Computed values

1. ScCuAsP in #129: r²SCAN+rVV10 magnetization M 0.00 μB per atom